When strontium nitride (P3̄m1) is calculated with HSE06, the calculated energy band gap is 0.00 eV.
When CuLaO₂ (C2/m) is calculated with M06-SX, the calculated energy band gap is 4.21 eV.